First-principles data

Q: What does LDA give for neutral V_U in UAsSb (P4/nmm, tetragonal) (24-site supercell)?
A: The density of states within about 0.4 eV of the Fermi energy is 1.892 states/eV per atom, the spin polarization P close to the Fermi level is 18.92 % and the largest on-site spin moment is 1.530 Bohr magnetons.

Task: estimate the PBEsol result for LaYRu4 (F-43m, cubic).
Answer: density of states within about 0.4 eV of the Fermi energy 1.379 states/eV per atom

Task: estimate the r2SCAN+SOC result for A15 Ti3Pt.
Answer: density of states within about 0.4 eV of the Fermi energy 1.161 states/eV per atom

Task: estimate the WC result for Cr substituting for Fe in Ta4FeCu (P4/mcc) (1 in 4).
Answer: density of states within about 0.4 eV of the Fermi energy 1.018 states/eV per atom, spin polarization P close to the Fermi level 2.92 %, net spin magnetization integrated over the cell 3.199 Bohr magnetons and largest on-site spin moment 0.974 Bohr magnetons

Q: What does r2SCAN give for Hf5TiMo2N8 (P2/m, monoclinic)?
A: The density of states within about 0.4 eV of the Fermi energy is 0.415 states/eV per atom.

Task: estimate the HSE06 result for Al_As in Zr3CAs (Cmcm, orthorhombic) (1-in-6 replacement).
Answer: density of states within about 0.4 eV of the Fermi energy 0.391 states/eV per atom

Q: What does HSE06 give for ZrAuGe2 (P4/nmm, tetragonal)?
A: The density of states within about 0.4 eV of the Fermi energy is 0.363 states/eV per atom.

Q: What does HSE06 give for Pb substituting for Pt in PtTe2 (P-3m1) (1 in 9)?
A: The density of states within about 0.4 eV of the Fermi energy is 0.306 states/eV per atom.